crystal	symmetry	system	theory	remark	result
ordered Sr2Sn0.5Si0.5O4	F222	-	DFT-r2SCAN	-	energy of formation -2.89 eV/atom
K3LaF6	C2/m	-	DFT-PBEsol	-	lattice constant a 11.38 Å; lattice constant b 6.654 Å; lattice constant c 6.516 Å
ordered Hf0.5Ti0.5Ge2	C2/m	(110) surface plane, 11.8 Å film	HSEsol	-	calculated band gap 0.00 eV
MnCaCsCl6	C2	-	PET-OMat-S (machine-learned potential)	-	shear modulus (Hill average) 4.83 GPa; Young's modulus (Hill average) 12.83 GPa; Poisson's ratio (Hill average) 0.328; longitudinal speed of sound in a polycrystal 2.827 km/s; transverse speed of sound in a polycrystal 1.430 km/s; elastic Debye temperature 146.7 K
ScYO2	R-3m	vanadium incorporated on the Sc sublattice, 1 in 7	DFT-HSE06	doubtful: the moment doesn't fit the electron count, so bands are partly filled on this k-mesh	calculated gap between filled and empty levels 0.000 eV; net spin moment of the cell 1.75 μB; largest spin moment on one atom 1.804 μB
La2Pt4InSi3	P-4m2	neutral Pt vacancy (site 2 of 3), 30-atom cell	BEEF-vdW	-	density of states within about 0.4 eV of the Fermi level 0.519 states/eV per atom
Co2Ni2Si3Ge5	Cm	neutral Ge vacancy (next to 2 Co, 2 Ge, 2 Ni and 5 Si), 36-atom cell	DFT-HSE06	-	density of states within about 0.4 eV of the Fermi level 0.230 states/eV per atom
Au4K16TeCl11	I4/mmm	-	DFT-r2SCAN	-	lattice constant a 12.90 Å; lattice constant c 12.94 Å
Ga2Rh2Y	P4/nmm	-	DFT-PBEsol	-	bulk modulus 139 GPa
Fe6SiGe2	P-62m	-	SevenNet-0 (machine-learned potential)	-	volume 12.4 Å³/atom
GaBi3O6	P21/c	-	SevenNet-l3i5 (machine-learned potential)	without LO-TO splitting	top optical phonon 523 cm-1
Sn3ZrO8	Immm	-	DFT-HSE06	-	mean electron mass 0.30 m_e